Calculated properties

Crystal & Space group & Case & Functional & Remark & Result \\
\hline
AlN (aluminum nitride) & P6$_3$mc & carbon on a nitrogen site at an I1-type (0001) stacking fault, defect charge of -1 & HSE06 on r2SCAN geometries & not checked against measurements & segregation energy (on the site nearest the fault plane, negative if bound, from the side of the polar fault on which the guest's energy is lower) 0.016 eV; segregation energy (on the lowest site near the fault, negative if bound, from the side of the polar fault on which the guest's energy is lower) 0.000 eV \\
Ti (titanium) & P6$_3$/mmc & Mn_Ti at the (0001) I2 stacking fault & RPBE on r2SCAN geometries & not checked against measurements & segregation energy (on the site nearest the fault plane, negative if bound) -0.062 eV; segregation energy (on the lowest site near the fault, negative if bound) -0.087 eV \\
Si-terminated IrSi(011) slab with Sn substituted at one Si site 1.5 Å below the surface & - & c > a > b cell setting & r2SCAN+rVV10 on rescaled rev-vdW-DF2 geometries & the same calculation in rev-vdW-DF2 missed its lab check on pure metals; metastable, as the impurity lies lower away from the site; reference state: a whole plane shifted sideways, so it may depend on the slab's size & segregation energy (from the like site 4.5 Å deep, negative if this site is favored) 0.16 eV \\
I in place of one Ti atom in the top plane of the Si/Ti-terminated C54-TiSi2(131) surface & - & axes a < b < c, I relaxes off the site & BEEF-vdW on rescaled rev-vdW-DF2 geometries & the same calculation in rev-vdW-DF2 missed its lab check on pure metals; metastable, as the impurity lies lower away from the site; reference state: metastable, as a structure with a displaced host atom lies lower & segregation energy (from the like site 4.6 Å deep, negative if this site is favored) -6.33 eV \\